- Pt2Se3S, atomically thin sheet: GFN1-xTB (tight binding) (remark: doubtful: the cell and its end members may not have kept one structure) enthalpy of mixing from the two-dimensional end members PtS2 and PtSe2 of the same structure type -2.010 meV per atom